Antimony incorporated on the selenium sublattice in BaAsSe3 (P2_1/c) (site 4e at 0.36 0.5 0.27) was studied in HSE06, where its transition level ε(+3/+2) measured from the VBM equals 0.57 eV, its transition level ε(+3/+2) measured down from the CBM equals 1.85 eV, its transition level ε(0/-1) measured from the VBM equals 1.26 eV and its transition level ε(0/-1) measured down from the CBM equals 1.16 eV. Within r²SCAN with HSE06 band edges, a calcium vacancy in rock-salt calcium sulfide (Fm-3m) is found to have a transition level ε(-1/-2) measured from the VBM of 1.01 eV and a transition level ε(-1/-2) measured down from the CBM of 2.40 eV. Within HSE06, carbon incorporated on the phosphorus sublattice in β-ruthenium tetraphosphide (site 2i at 0.27 0.43 0.45) (remark: further charges may be stable) is found to have a transition level ε(+1/-1) measured from the VBM of 0.73 eV and a transition level ε(+1/-1) measured down from the CBM of 1.19 eV. Within r²SCAN+rVV10 with HSE06 band edges, a selenium vacancy in W7MoSe16 (P-6m2) (site 6n at 0.5 0.5 0.37) is found to have a transition level ε(0/-1) measured from the VBM of 1.02 eV and a transition level ε(0/-1) measured down from the CBM of 0.46 eV. Within DD-RSH-CAM, La on Ba's site in Ba3ZnNb2O9 (P-3m1) (site 1a at 0 0 0) (remark: further charges may be stable) is found to have a transition level ε(+1/0) measured from the VBM of 4.87 eV and a transition level ε(+1/0) measured down from the CBM of 0.50 eV. Within HSE06, an oxygen vacancy in BiGaTeO6 (P312) (remark: further charges may be stable) is found to have a transition level ε(+2/0) measured from the VBM of 1.26 eV and a transition level ε(+2/0) measured down from the CBM of 2.32 eV. Within r²SCAN with HSE06 band edges, zirconium incorporated on the yttrium sublattice in LaYZn2As2O2 (P4mm) is found to have a transition level ε(+1/0) measured from the VBM of 1.24 eV and a transition level ε(+1/0) measured down from the CBM of 0.33 eV. Within HSE06, an oxygen vacancy in melilite-type barium magnesium disilicate (site 4e at 0.36 0.86 0.75) (remark: further charges may be stable; From another starting structure this defect rearranged the whole cell, so a lower form exists, its energies are upper limits, and its levels may be wrong) is found to have a transition level ε(+1/0) measured from the VBM of 3.12 eV and a transition level ε(+1/0) measured down from the CBM of 3.15 eV. Within r²SCAN with HSE06 band edges, chlorine incorporated on the oxygen sublattice in lanthanum disilicate (La2Si2O7) (C2/m) (site 8j at 0.23 0.14 0.23) is found to have a transition level ε(+1/-1) measured from the VBM of 4.59 eV and a transition level ε(+1/-1) measured down from the CBM of 1.63 eV. Si on N's site in Si2(CN2)N2 (Aea2) (site 8b at 0.03 0.09 0.06) was studied in r²SCAN with HSE06 band edges (remark: further charges may be stable), where its transition level ε(+3/+1) measured from the VBM equals 1.15 eV, its transition level ε(+3/+1) measured down from the CBM equals 4.63 eV, its transition level ε(0/-1) measured from the VBM equals 3.89 eV and its transition level ε(0/-1) measured down from the CBM equals 1.89 eV. Within HSE06, antisite carbon on the aluminum sublattice in Al2CS (P-4m2) is found to have a transition level ε(+1/0) measured from the VBM of 1.15 eV and a transition level ε(+1/0) measured down from the CBM of 0.04 eV. Sm on Hg's site in Mg2HgZnS4 (I-42m) was studied in r²SCAN with HSE06 band edges (remark: 4f levels left out), where its transition level ε(+1/0) measured from the VBM equals 2.75 eV and its transition level ε(+1/0) measured down from the CBM equals 0.04 eV. Within r²SCAN with HSE06 band edges, antisite lead on the niobium sublattice in Pb2NbO2(SeO3)2Cl (P2_1) (remark: further charges may be stable) is found to have a transition level ε(0/-1) measured from the VBM of 1.05 eV and a transition level ε(0/-1) measured down from the CBM of 2.54 eV. Interstitial H in Sr2GaAlSe5 (Cmc21) was studied in r²SCAN+rVV10 with HSE06 band edges (remark: further charges may be stable), where its transition level ε(+1/-1) measured from the VBM equals 1.44 eV and its transition level ε(+1/-1) measured down from the CBM equals 0.83 eV. Within r²SCAN, a boron–boron defect pair (B_{Si}–B_{Si}) in 4H-silicon carbide (remark: the host may rearrange around B_Si–B_Si(+2); at or just beyond a band edge in HSE06) is found to have a transition level ε(+2/0) measured from the VBM of -0.51 eV. Barium incorporated on the potassium sublattice in K4Na2Si6O15 (C2/c) (site 8f at 0.06 0.13 0.17) was studied in r²SCAN with HSE06 band edges (remark: further charges may be stable), where its transition level ε(+1/0) measured from the VBM equals 5.78 eV and its transition level ε(+1/0) measured down from the CBM equals 0.21 eV. Interstitial hydrogen in Zn2SeS (R3m) was studied in HSE06, where its transition level ε(+1/-1) measured from the VBM equals 1.77 eV and its transition level ε(+1/-1) measured down from the CBM equals 0.85 eV. Within HSE06, aluminum incorporated on the zinc sublattice in MgZnTe2 (I-42d) is found to have a transition level ε(+1/-1) measured from the VBM of 2.43 eV and a transition level ε(+1/-1) measured down from the CBM of 0.36 eV. Antisite tellurium on the germanium sublattice in Ge(TeO3)2 (P2_1/c) was studied in HSE06 (remark: further charges may be stable), where its transition level ε(+2/0) measured from the VBM equals 2.69 eV and its transition level ε(+2/0) measured down from the CBM equals 2.69 eV. Sr on Ag's site in AgBi3O2(PO4)2 (P1) was studied in r²SCAN with HSE06 band edges, where its transition level ε(+1/0) measured from the VBM equals 2.80 eV and its transition level ε(+1/0) measured down from the CBM equals 0.92 eV. Oxygen incorporated on the arsenic sublattice in Ge2SiAs3 (C2/m) (site 4i at 0.34 0 0.33) was studied in r²SCAN+rVV10 with HSE06 band edges, where its transition level ε(+1/0) measured from the VBM equals 0.17 eV, its transition level ε(+1/0) measured down from the CBM equals 0.93 eV, its transition level ε(0/-1) measured from the VBM equals 0.44 eV and its transition level ε(0/-1) measured down from the CBM equals 0.66 eV. Within r²SCAN with HSE06 band edges, fluorine incorporated on the oxygen sublattice in Mg3WO6 (R-3) (site 18f at 0.02 0.2 0.4) (remark: further charges may be stable) is found to have a transition level ε(+1/0) measured from the VBM of 3.58 eV and a transition level ε(+1/0) measured down from the CBM of 1.23 eV. Within r²SCAN+rVV10 with HSE06 band edges, a sulfur vacancy in Sc2TeS2 (Immm) (remark: further charges may be stable) is found to have a transition level ε(+2/+1) measured from the VBM of 0.86 eV and a transition level ε(+2/+1) measured down from the CBM of 0.66 eV. Within HSE06, F on O's site in Ag3BO3 (R-3c) is found to have a transition level ε(+1/-1) measured from the VBM of 1.98 eV and a transition level ε(+1/-1) measured down from the CBM of 0.23 eV.